First-principles data

[r²SCAN+rVV10] LaVS4 (P4/nbm): magnetic moment = 0.00 μB/atom
[r2SCAN meta-GGA] Al₂Sb (I4/mmm), no spin: density = 4.23 g/cm³, cohesive energy = 3.01 eV/atom, states at Fermi level = 0.379 per eV per atom
[a study of an altermagnet's splitting in HSE06 (with r²SCAN's k-mesh correction)] CuHo₂O₄ (Cmce) (remark: from a coarse k-mesh): mean altermagnetic splitting in HSE06 = 0.017 eV
[r2SCAN meta-GGA] GeO₃Y (P4₁2₁2): volume = 13.7 Å³/atom
[r2SCAN meta-GGA] Cr₃Ge₃HfTi₂ (Pnma): shear modulus = 80 GPa, Young's modulus = 197 GPa
[r²SCAN+U+rVV10] BiFe₃O₆ (Pc): largest atomic moment = 3.90 μB, magnetisation = 0.00 T, lead of parallel spins over the best other order = -228 meV per magnetic atom
[r2SCAN meta-GGA] MnRu2Al3 (P-3m1), (01-11) surface: surface energy = 2.34 J/m2
[r²SCAN+U] O₂Ti₃ (I4/mmm): density = 5.14 g/cm³
[r2SCAN meta-GGA] Ru₃Tc (Pmm2): volume = 13.7 Å³/atom
[r2SCAN meta-GGA] La₅Pb₃Ru (P6₃/mcm): volume = 32.4 Å³/atom
[r²SCAN+rVV10] BaSbAs2 (C2/m), (201) surface: work function = 3.91 eV
[DFT (PBEsol)] C₃CoZr₃ (Pmmm): magnetic moment = 0.00 μB/atom
[r2SCAN meta-GGA] Ge₃MoSr₃V₂ (Pmma) (remark: the magnetic order is undecided): magnetic moment = 0.06 μB/atom
[HSE06 hybrid DFT] AsCNa₃NiO₇ (P2₁/m): largest atomic moment = 1.72 μB, magnetisation = 0.00 T, lead of parallel spins over the best other order = -4 meV per magnetic atom
[r2SCAN meta-GGA] Ga₂O₅Ru (C2/m): volume = 12.2 Å³/atom
[BEEF-vdW against the same mixture relaxed again] YNi2Au3 (C2221), compare: mixture: energy in BEEF-vdW above the mixture of its competing phases = 15 meV per atom
[r2SCAN meta-GGA] Ni₉S₄Se₂ (P321): magnetic moment = 0.00 μB/atom
[r²SCAN+rVV10] AlPdScTe₅ (R3̄m), no spin: formation energy = -0.70 eV/atom
[r2SCAN meta-GGA] Fe2CoNi (Fm-3m), (111) surface: surface energy = 2.47 J/m2
[r²SCAN+rVV10] H₂MnNb₂ (P3̄): shear modulus = 47 GPa, Young's modulus = 127 GPa
[r2SCAN meta-GGA] Fe₆IrO₁₂ (R3̄): largest atomic moment = 3.71 μB, magnetisation = 0.00 T, lead of parallel spins over the best other order = -95.8 meV per magnetic atom
[r2SCAN meta-GGA] Co₈La₃Tl₂ (P3̄m1), (0001)-oriented surface: surface energy = 0.61 J/m2
[r2SCAN meta-GGA] AgPdNbO4 (P21/m): volume = 13.3 Å³/atom
[r²SCAN+U] iron(II) oxide (Immm), gap: HSE06, wavelength: 589, thickness: 500: calculated Kane energy of the transition across the least direct gap = 0.00 eV
[r²SCAN+U] F₂O₄Ru₂V (P4₂/mnm): density = 6.00 g/cm³, energy above competing phases = 127 meV/atom, states at Fermi level = 0.09 per eV per atom
[r2SCAN meta-GGA] Zr3O (P6322): magnetic moment = 0.00 μB/atom
[r2SCAN meta-GGA] BaVAg6 (Pm): volume = 21.1 Å³/atom
[r2SCAN meta-GGA] B₅Ho₈Ir₂₄ (Pm3̄m): bulk modulus = 244 GPa
[r2SCAN meta-GGA] CrFe₅N₂Ti₆ (P4mm) (remark: the magnetic order is undecided): magnetic moment = 0.00 μB/atom
[r²SCAN+rVV10] defect stannite zinc gallium selenide (I4̄2m), (103)-oriented surface: ionization potential = 6.31 eV
[r2SCAN meta-GGA] CaGa₂Ni₄ (P4₂/mnm), (301)-oriented surface, no spin: work function = 3.72 eV
[r²SCAN+rVV10] O₄RuW (P2/c): formation energy = -1.74 eV/atom